aqueous cleavage of the Si-O bond of Si(OH)2F-OH by HO2⁻ (keeping its O-O bond), extra explicit waters: 3, etchant: 1 M, mechanism: associative | r2SCAN-D4/SMD//B3LYP-D4 (remark: this method missed its lab check; the change with temperature is unreliable) | log10 of the reaction rate per bond in 1/s from the Eyring equation at 80 °C with 1 M etchant 4.8
Si(GeH3)3-OH + OH⁻ Si-O bond-cleavage step in water, on a cluster model of SiGe, extra explicit waters: 3, etchant: 1 M, mechanism: associative | LC-ωPBE-D3(BJ)/SMD//B3LYP-D4 (remark: this method missed its lab check; the change with temperature is unreliable) | log10 of the reaction rate per bond in 1/s from the Eyring equation at 80 °C with 1 M etchant 3.9
oxidative reaction of the HO2⁻ ion with the Ge–Ge linkage of Ge(OH)2F–GeH3 (a molecular model of germanium) in aqueous medium, 1 M etchant, +3 explicit H2O, multi-step oxidation | PBE0-D3(BJ)/SMD//B3LYP-D4 (remark: this method missed its lab check; the change with temperature is unreliable; ωB97M-V's barriers for Ge and SiGe are far above those from measured etch rates) | log10 of the reaction rate per bond in 1/s from the Eyring equation at 80 °C with 1 M etchant 3.7
aqueous cleavage of the Si-O bond of Si(OH)F2-OH by F⁻ with NH4⁺, microsolvated by 3 additional H2O, c(preassociated etchant) = 1 mol/L, associative path | PBE0-D3(BJ)/SMD//B3LYP-D4 (remark: this method missed its lab check; the change with temperature is unreliable) | common logarithm of the transition-state theory (TST) rate per bond per second with 1 molar pre-associated etchant at 80 °C 5.4